Calculated properties

## zircon-type hafnium(IV) silicate, Ge substituting for Hf, +1 charge state, S = 1/2, symmetry close to C1
PBEsol on HSE06 geometries results
total spin population on the Ge atoms: 0.00 electrons
total spin population on the Hf atoms: -0.01 electrons
total spin population on the O atoms: 1.03 electrons
total spin population on the Si atoms: -0.01 electrons

## tetragonal germanium(IV) oxide, Ir substituting for Ge, charge +1, S = 1, approximately D2h symmetry
r2SCAN on HSE06 geometries results
total spin population on the Ge atoms: 0.00 electrons
total spin population on the Ir atoms: 1.07 electrons
total spin population on the O atoms: 0.93 electrons